Simulation summary

We ran r2SCAN+rVV10 on a LaGa$_{2}$(10-12) [P6/mmm]/B$_{4}$C(010) [Cm] junction and found that its smallest cross-interface atomic separation is 2.07 angstrom and its potential step due to the interface dipole is -0.183 eV.